{"compound": "Ti5C2N3", "space_group": "Immm, orthorhombic", "system": "+3% biaxial strain in the (001) plane, other dimensions held", "method": "PBEsol+DMFT", "max. long-lived d moment (PM state) [μ_B]": 0.123, "instantaneous d-shell moment (maximum over sites) [μ_B]": 1.468, "quasiparticle mass renormalization": 1.162}
{"compound": "Al2B2N3P", "space_group": "R3m, rhombohedral", "method": "r²SCAN+rVV10", "electronic density of states near the Fermi level (within about 0.2 eV) [states/eV per atom]": 0.061}
{"compound": "akermanite Ca2MgSi2O7", "method": "SCAN", "remark": "doubtful: it includes the strain energy of another functional's geometry", "formation enthalpy [eV per atom]": -3.3, "expt.": "formation enthalpy -3865.6 kJ/mol, or -3.3387 eV/atom (akermanite, 298 K, calorimetry)"}
{"compound": "Si2HfVN4", "space_group": "R3m, rhombohedral", "method": "v2-sregTM", "net magnetic moment μ [μB per atom]": 0.2}
{"compound": "intermetallic ScIr2Ga4", "space_group": "R-3m, rhombohedral", "method": "MACE-MPA-0 (machine-learned potential)", "remark": "without LO-TO splitting", "highest optical phonon frequency at Γ [cm^-1]": 254}
{"compound": "intermetallic Fe7Co5PtNi", "space_group": "P4mm, tetragonal", "system": "at 5 GPa", "method": "DFT-r2SCAN", "net magnetic moment μ [μB per atom]": 2.2}
{"compound": "C5FeO5", "space_group": "C2/c, monoclinic", "method": "HSE06+D3", "theoretical direct gap Eg,dir [eV]": 4.941}
{"compound": "intermetallic ScNi4Cu", "space_group": "F-43m, cubic", "method": "OFR2", "electronic density of states near the Fermi level (within about 0.2 eV) [states/eV per atom]": 1.033}
{"compound": "intermetallic CuNbMo14", "space_group": "Cmmm, orthorhombic", "system": "at 4 GPa", "method": "MACE-MPA-0 (machine-learned potential)", "average volume per atom [A^3/atom]": 15}
{"compound": "In6NP4As", "space_group": "P3m1, trigonal", "method": "GFN1-xTB (tight binding)", "remark": "without LO-TO splitting", "highest optical phonon frequency at Γ [cm^-1]": 429}
{"compound": "Gd3In5O12", "space_group": "Ia-3d", "method": "PBEsol+U", "largest local magnetic moment (spin contribution) [μ_B]": 6.852}
{"compound": "intermetallic SrCaAu2Ga2", "space_group": "P-3m1, trigonal", "system": "-3% uniaxial strain along [0001]", "method": "LDA (VWN)", "remark": "doubtful: the k-mesh, or the interpolation on it, may be too coarse", "electronic density of states near the Fermi level (within about 0.2 eV) [states/eV per atom]": 0.569}
{"compound": "intermetallic Hf2NbAl", "space_group": "Cmcm, orthorhombic", "method": "rev-vdW-DF2", "remark": "doubtful: it includes the strain energy of another functional's geometry", "formation enthalpy [eV per atom]": -0.2}
{"compound": "Co2CrGaO6", "space_group": "R3", "system": "-1.6% biaxial strain in the (0001) plane", "method": "DFT-PBEsol", "net magnetic moment μ [μB per atom]": 0.3}
{"compound": "Rb2MgIBr3", "space_group": "Immm", "system": "at 1.5 GPa", "method": "evGW0@PBEsol", "theoretical energy band gap [eV]": 5.9}
{"compound": "CoB", "space_group": "Pnma", "method": "DFT-r2SCAN", "longest Co bond length in the first coordination shell [Å]": 2.128}